DFT results

| Compound | Space group | Method | Remark | Energy relative to the composition-weighted average of Ga2Te5 and In2Te5 in their Cmc21 forms [meV atom⁻¹] |
|---|---|---|---|---|
| In3GaTe10 | Cm | TPSSh | doubtful: it includes the strain energy of another functional's geometry | 1.241 |